DFT results

At the PBEsol + defect scattering theory level, interstitial Si in CoSi2 (Fm-3m) (having pushed one Co off its site) (remark: not checked against measurements; less reliable, as a host atom has left its site) shows a Δρ_0/c in the dilute limit of 14.9 μΩ cm per at.%. According to HSE06, the O-site F dopant in amorphous InGaZnO (In/Ga/Zn = 3/1/2) (O site originally coordinated by three In atoms at 2.07, 2.13 and 2.15 Å) (remark: a learned potential made the glass; not checked against measurements; one site in one model) has a reaction energy ΔE for V_O (charge 0) + ½F2 → filled site (charge +1) with E_F at the conduction band minimum (negative if favourable) of -5.18 eV and a reaction energy ΔE for V_O (charge +2) + ½F2 → filled site (charge +1) with E_F at the conduction band minimum (negative if favourable) of -4.15 eV. According to r2SCAN with semicore states, an O atom (bonded to 1 In, 1 Ga and 2 Zn at 1.90 to 2.21 Å) in amorphous In-Ga-Zn oxide (In:Ga:Zn = 2:2:1) (defect-free, quenched sample 6) (remark: such values missed their lab check; a learned potential made the glass) has a NQCC C_Q for ¹⁷O of 2.93 MHz. At the r2SCAN+rVV10 level, Nb(110) with adsorbed SiH4 and no other surface species or termination layer (coverage 0.81 per nm², reacted: split into SiH (on Nb) and 3 × H (on Nb), 3 Si-H bonds opened) (remark: this method missed its lab check) shows an energy change on reactive adsorption of the gas-phase molecule (negative if exothermic) of -4.10 eV. According to GGA-PBEsol, (Y, Ta) co-doped rutile TiO2 with 1 Y and 1 Ta on Ti sites in 16 formula units (lowest-energy configuration found, relaxed to zero stress, space group Cm) (remark: not checked against measurements; the rutile cell can't hold a distortion that may lower it) has a lowest Γ-point optical phonon frequency (48-atom cell, no LO-TO splitting) of 39 cm^-1 and a Gamma-point frequency of the top optical branch (48-atom cell, nonanalytic term omitted) of 820 cm^-1. According to r²SCAN, a Zn atom (with a share of the trapped electrons; neighbours O at 1.91 and 1.93 Å; nearest metal In at 2.57 Å; 4.62 Å from the defect) at interstitial H (charge -1; as a hydroxyl; nearest metals In at 2.6 Å, Ga at 2.6 Å, Ga at 2.8 Å, In at 2.8 Å and In at 3.1 Å) in In-Ga-Zn oxide (amorphous, 10:1:1 metal atomic ratio) (remark: such values missed their lab check; a learned potential made the glass; it may ionize in a larger cell; metals trap two of the electrons, and in HSE06 such forms are almost never as stable as charge +1; includes a lasting rearrangement of the glass) has a C_Q (e²qQ/h) of ⁶⁷Zn of 43.9 MHz and an asymmetry parameter η of the electric field gradient tensor of 0.37. According to LAK on r2SCAN geometries, an In atom (bonded to 5 O; 2.87 Å from the defect) at interstitial H (charge +1; as a hydroxyl; nearest metals Ga at 2.5 Å, In at 2.6 Å, In at 2.7 Å, In at 2.9 Å and Ga at 2.9 Å) in InGaZnO4 (amorphous) (remark: such values missed their lab check, which had only other elements; a learned potential made the glass; includes a lasting rearrangement of the glass) has a C_Q(¹¹⁵In) of -201 MHz. According to GGA-PBEsol, the point defect Zn_Ge in diamond-cubic germanium (charge state -2) (remark: the host's gap nearly or wholly closes in this functional; sensitive to a small gap between the defect's levels) has an isotropic on-site force constant of Zn of 8.5 eV/Å².